DFT results

formula, method, minimum interfacial distance [Å], dipole-induced potential shift at the interface [eV]
Fm-3m iridium (100)/P6₃mc zinc oxide (11-20), r2SCAN+rVV10, 2.15, 0.997
"P42/mnm IrO2(100) on Pnma YScO3(001), fit 2", r2SCAN+rVV10, 1.98, 2.37